Calculated properties

Crystal, Symmetry, System, Method, Remark, Result
gas-phase oxidative addition Rh(C2H4)Cp + PH3 → RhH(C2H4)(PH2)Cp, -, -, ωB97X-D3(BJ), -, Hirshfeld (stockholder) charge of rhodium in the product 0.32 e
Ruddlesden-Popper form of Ba5Hf4O13, -, "I4/mmm, stress-free", GGA-PBEsol, not checked against measurements; its symmetry isn't settled, "softest optical mode frequency at Γ (44 atoms per cell, LO-TO splitting not included) 14 cm⁻¹; highest optical phonon frequency at q = 0 (44-atom cell, no non-analytical correction) 817 cm⁻¹"
hydroxylated α-Al2O3(0001) slab carrying 15.3 bridging OH groups per square nanometer of surface, -, "C atom (in C10H14IrO4; bonded to O and 2 C; C-O 1.25 Å, C-C 1.42 to 1.52 Å; one of 2 alike) of the adsorbed product of the step O-H* + Ir(acac)3 → O-Ir(acac)2* + Hacac, 0.73 nm⁻² coverage", HSE06 ΔSCF on r²SCAN+rVV10 geometries, "its lab check passed, but had no case like this; the product may have lower forms", "E_B(C 1s) (adsorbate-free surface E_vac = 0, calibrated to one experimental line) 290.47 eV"
monoclinic HfO2, -, "V_{Hf}–W_{Hf} complex, overall spin moment 1 μB when the defect charge is -1, 0 μB when it is -2", r2SCAN meta-GGA, one charge is never the lowest (negative U); the host also self-traps holes; such energies were too low in their lab check, E_abs for hole photoemission to the valence band from q = -1 (vertical) 2.16 eV
amorphous SiO2 with 4.1 OH per nm², -, "reaction O-H* + O-AlBr2* → (O)2AlBr* + HBr (later ligand exchange; following O-H* + AlBr3 → O-AlBr2* + HBr; the grafted Al is bonded to one O and one OH of the surface), 1.45 nm² cell", transition-state theory on r²SCAN+rVV10, this method missed its lab check on barriers; one patch of a glass that a learned potential made; the products lie above the transition state, log10 of k in 1/s for the activated step at a temperature of 100 °C -3.9; log10 of k in 1/s for the activated step at a temperature of 200 °C -0.2; log10 of k in 1/s for the activated step at a temperature of 300 °C 2.2; log10 of k in 1/s for the activated step at a temperature of 400 °C 3.9
gaseous trifluoroacetic acid (CF3COOH), -, "O atom (bonded to H and C), isolated molecule", all-electron r²SCAN ΔSCF on r²SCAN+rVV10 geometries, -, shift in O 1s core ionisation energy relative to oxygen attached to 2 H in H2O gas 1.46 eV
hydroxylated anatase TiO2(001) surface (4.7 terminal OH/nm²), -, "N atom (bonded to 2 N, and to Ti of the surface) of intact adsorbed benzotriazole, 0.78 nm⁻² coverage", HSE06 ΔSCF on r²SCAN+rVV10 geometries, not checked against measurements; the real surface's full reconstruction is left out, core-level N 1s binding-energy shift (relative to N bonded to 2 N in gaseous benzotriazole) 0.28 eV
amorphous indium zinc oxide with an atomic In:Zn ratio of 1:2, -, "O atom (bonded to 1 In and 3 Zn; 1.90 Å from the defect) at interstitial H (charge -1; as a hydroxyl; nearest metals Zn at 2.4 Å, Zn at 2.5 Å, Zn at 2.5 Å, Zn at 2.5 Å and In at 3.1 Å)", r2SCAN meta-GGA, "such values missed their lab check; a learned potential made the glass; it may ionize in a larger cell; metals trap two of the electrons, and in HSE06 such forms are almost never as stable as charge +1; includes a lasting rearrangement of the glass", NQCC C_Q for ¹⁷O 3.34 MHz; electric-field-gradient (EFG) asymmetry η 0.50
3C-SiC, -, "Mg_{C}, charge-neutral defect, Mg relaxed from the lattice site to an interstitial-like position next to a vacancy", r²SCAN + T-matrix and Boltzmann transport, this method missed its lab check; may not be converged in the phonon mesh, concentration of defects at which the phonon thermal conductivity at 300 K falls by 10% 2.2e+18 per cm³; concentration of defects at which the phonon thermal conductivity at 300 K falls by 50% 3.9e+19 per cm³
CH3CH(CH3)OH(ads) → CH3CH(CH2)OH(ads) + H(ads) on Ru(0001) at a CH3 precoverage of 5.9 nm⁻², -, 1.02 nm² surface supercell, optB88-vdW//rev-vdW-DF2, the same calculation in rev-vdW-DF2 missed its lab check on clean surfaces' barriers; any barrier to entering the layer is left out, transition-state energy referenced to the vapour-phase reactant 0.09 eV
ZrO2, P21/c, "baddeleyite structure, axes a < b < c, β = 99°, in tension along [001], other stresses relaxed", r2SCAN meta-GGA, -, d_min(Zr–O) at peak stress (neighbor pairs of the unstrained lattice) 2.03 Å; maximum Zr–O bond length at peak stress (bonds as defined in the unstrained crystal) 2.50 Å; d_min(O–O) at peak stress (neighbor pairs of the unstrained lattice) 2.59 Å; length of the longest original O–O bond at the stress maximum 2.63 Å
amorphous indium zinc oxide with an atomic In:Zn ratio of 1:5, -, "O atom (bonded to 4 Zn; 3.95 Å from the defect) at interstitial H (charge +1; as a hydroxyl; nearest metals Zn at 2.3 Å, Zn at 2.4 Å, Zn at 2.6 Å, Zn at 2.7 Å and Zn at 2.8 Å)", r2SCAN meta-GGA, "not checked against measurements; a learned potential made the glass; includes a lasting rearrangement of the glass; without the cell's charged background, about 0.2 eV higher per unit of positive charge; with the core hole its sign may differ", "ΔE_B(O 1s, initial state) with respect to the pristine-film O average 0.10 eV; change in the atom's initial-state O 1s binding energy on introducing the defect 0.01 eV"
amorphous tin zinc oxide (Sn:Zn = 1:2 in atomic ratio) with interstitial hydrogen, -, -, DD-PBE0, "a learned potential made the glass; not checked against measurements; leaves out levels buried in the valence band; some of its traps are shallow in r2SCAN, and may ionise in a larger cell", "σ(ε_KS) of the filled defect level over sites, charge -1, OH group with two trapped electrons nearby 0.39 eV"
"amorphous mixed oxide of indium, gallium and zinc in the atomic proportions 3:2:1", -, "O atom (bonded to 1 Ga and 2 Zn; 3.80 Å from the defect) at an O vacancy holding two H (charge +2; as one H on metal and a hydroxyl; the missing O was bonded to 2 In and 1 Ga; nearest metals In at 2.0 Å, In at 2.1 Å, Ga at 2.8 Å, Ga at 3.0 Å and Ga at 3.4 Å)", r2SCAN meta-GGA, "not checked against measurements; a learned potential made the glass; without the cell's charged background, about 0.2 eV higher per unit of positive charge; with the core hole its sign may differ", "ΔE_B(O 1s, initial state) with respect to the pristine-film O average -0.20 eV; change in the atom's initial-state O 1s binding energy on introducing the defect 0.00 eV"
GaN, -, "Sc_{Ga}–As_{N} complex, charge +2, spin 1, about Cs symmetry, nucleus: As with 3 Ga at 2.39 to 2.41 Å and 1 Sc at 2.52 Å, part of the defect and with the most spin", r²SCAN on HSE06 geometries, the isotropic part lacks core polarization; in a test radical the isotropic part was over 25% off the all-electron value, Fermi contact hyperfine constant of ⁷⁵As -21.2 MHz; axial hyperfine interaction parameter b for ⁷⁵As (where A∥ = a + 2b) -73.8 MHz
reaction AlH3(N(CH3)3)* → AlH3* + N(CH3)3* on Al/Co-terminated CoAl(110) precovered with 17.6 Co per nm², -, 0.91 nm² surface supercell, harmonic transition-state theory on optB88-vdW//rev-vdW-DF2, "the same calculation in rev-vdW-DF2 missed its lab check on clean surfaces' barriers; an adsorbed state may be short-lived; it may split as it lands; the barrier may be far too high, as the path may not begin at the reactant's lowest pose; the path may rise further; only an estimate, as no saddle converged; may be too fast, as any rise to the separated fragments isn't counted; further bonds break past the saddle", log10 of the forward rate constant in s⁻¹ at 200 °C -21.5; log10 of the forward rate constant in s⁻¹ at 300 °C -15.6; log10 of the forward rate constant in s⁻¹ at 400 °C -11.4
In2O3 (amorphous), -, "In atom (bonded to 6 O; 3.16 Å from the defect) at an O vacancy holding two H (charge +2; as one H on metal and a hydroxyl; the missing O was bonded to 3 In; nearest metals In at 2.2 Å, In at 2.3 Å, In at 2.4 Å, In at 3.2 Å and In at 3.2 Å)", r2SCAN meta-GGA, "such values missed their lab check, which had only other elements; a learned potential made the glass", ¹¹⁵In C_Q -71 MHz; electric-field-gradient (EFG) asymmetry η 0.16
ordered AlSb0.5As0.5, "P-4m2, No. 115", "F_{As}, ordered alloy", r²SCAN+rVV10 with HSE06 band edges, a further charge may be stable, highest stable charge state 2 e; lowest value of q among the stable charge states 0.00 e
amorphous phase of As2Se3, -, "reaction Se-Se + H2O → Se-OH + H-Se of one molecule with one Se-Se bond, at one 2.37 Å bond picked as typical, with the attacked Se bonded to 1 Se and 1 As, and the leaving Se to 1 Se and 1 As at an angle of 101° to the bond, before the molecule comes", r²SCAN+rVV10, a learned potential made the glass, net Bader charge of the selenium atom under attack -0.18 e; Bader charge of the leaving selenium -0.18 e
clean Re(0001), -, "ordered monolayer of the thiol C10H5F17S (R-SH → RS* + ½ H2, R = 1H,1H,2H,2H-perfluorodecyl), coverage 2.54 molecules nm⁻², 1 per surface cell", rev-vdW-DF2, this kind of calculation missed its lab check; such tilts were far too large, θ_tilt of the chains (vs surface normal) 47 °
Ti at the Σ9 (221)[1-10] symmetric tilt grain boundary in bcc W, -, one solute atom per 0.90 nm², RPBE, only its sign in r2SCAN was checked against measurements, "solute-induced change in the work of separation per solute atom in the Rice-Wang model, lowest-energy site on either fracture surface (negative = embrittling) -0.50 eV"
reaction Rh(MeCp)(chd)* → Rh(cyclo[CH2CHCHCHCHCH])(MeCp)* + H* on Rh(211) precovered with 7.9 O per nm², -, "1.78 nm² cell, chd: 1,3-cyclohexadiene", harmonic transition-state theory on optB88-vdW//rev-vdW-DF2, "the same calculation in rev-vdW-DF2 missed its lab check on clean surfaces' barriers; the layer rearranges into a higher form than its reference, and a lower one may exist; an adsorbate's ring lies on the surface, and has nearly left its metal; the surface itself rearranges; may be too fast, as any rise to the separated fragments isn't counted", log10 of the forward rate constant in s⁻¹ at 200 °C 1.3; log10 of the forward rate constant in s⁻¹ at 300 °C 3.0; log10 of the forward rate constant in s⁻¹ at 400 °C 4.3
VSi2, "P6222, No. 180", "one He atom captured by the Si monovacancy, He in a Si vacancy surrounded by 7 Si and 5 V, vacancy creation included, He supplied as gas, removed Si to pure Si", r²SCAN+rVV10 on rescaled r²SCAN geometries, not checked against measurements, dissolution energy neglecting zero-point vibrations 4.32 eV; energy of solution corrected for zero-point vibrations using r2SCAN frequencies 4.41 eV
cubic Y2O3, Ia-3, "Zn on Y's site, charge -2, spin 1/2, on the Y site with 6 O at a mean 2.28 Å, about C1 symmetry, nucleus: Zn with 3 O at 2.00 to 2.07 Å, part of the defect and with the most spin", r²SCAN on HSE06 geometries, this charge is never the stable one; the isotropic part lacks core polarization, a_iso(⁶⁷Zn) 326 MHz; Zn-67 anisotropic HFCC A_dip (A∥ = A_iso + 2A_dip) 12.3 MHz